Calculated properties

strontium bismuth arsenide Sr₅Bi₂As [Pnma] | r²SCAN+rVV10 | minimum Sr–As interatomic distance: 3.10 Å | minimum Sr–Bi interatomic distance: 3.43 Å
Ag(100)/WS₂ monolayer contact | r²SCAN+rVV10 | vacuum level shift on adding the 2D layer: 0.116 eV
glassy Si₀.₄₂La₀.₃₄Al₀.₂₄Ox | r²SCAN+U with HSE06's shift (remark: a learned potential made the glass) | calculated E_Tauc: 6.135 eV | n (λ = 633 nm): 1.742
intermetallic Mn₄FeCo₃ [Immm] | r²SCAN+SOC | anisotropy constant K: 0.48 MJ/m³ | magnetic anisotropy energy (MAE): 0.036 meV per magnetic atom
intermetallic Cr₂MnAl [Immm] | r²SCAN+SOC | Cr orbital moment for magnetization along the a axis: -0.010 μB | Mn orbital moment for magnetization along the a axis: 0.009 μB | Cr orbital moment for magnetization along the c axis: -0.011 μB | Mn orbital moment for magnetization along the c axis: 0.012 μB
intermetallic CoRuIr₂ [I4/mmm] | r2SCAN | electric field gradient (EFG) Vzz at cobalt nuclei: -1.01 ×10²¹ V/m² | absolute value of eQV_zz/h at the cobalt nucleus: 10.3 MHz | Co NQR frequency ν_NQR (highest line): 2.20 MHz
potassium palladium gold oxide K₅PdAuO₂ [P4/mmm], 197Au Mössbauer effect | r²SCAN+rVV10 | quadrupole splitting ΔEQ of Au: -0.04 mm/s | electric field gradient (EFG) Vzz at gold nuclei: -0.40 ×10²¹ V/m² | asymmetry parameter of the electric field gradient at Au: 0.00
SiO₂ (silica) [P2₁/c], at 300 K | r2SCAN | phonon frequency below which 50% of the heat is carried: 115 cm^-1 | phonon frequency below which 90% of the heat is carried: 449 cm^-1
HfSiO₄ (hafnium silicate) [I4₁/amd], complex formed by a La-for-Hf substitution and an Al-for-Si substitution | HSE06 (remark: Al_Si–La_Hf can rearrange into a lower defect; shallow levels aren't counted) | most negative stable charge state: -2 e
SrAgP [P63/mmc], O on P's site | HSE06 | (+/0) charge transition level above the VBM: 0.18 eV | (+/0) charge transition level below the CBM: 0.71 eV | (0/-) charge transition level above the VBM: 0.39 eV | (0/-) charge transition level below the CBM: 0.50 eV
intermetallic Ir₂ZrSn [P6₃/mmc] | r2SCAN | absolute value of eQV_zz/h at the iridium nucleus: 446 MHz | Ir NQR frequency ν_NQR (highest line): 223 MHz
intermetallic V₆IrGa [Amm2] | r2SCAN | electric field gradient (EFG) Vzz at iridium nuclei: -9.94 ×10²¹ V/m² | asymmetry parameter of the electric field gradient at Ir: 0.16 | absolute value of eQV_zz/h at the iridium nucleus: 196 MHz | Ir NQR frequency ν_NQR (highest line): 98.5 MHz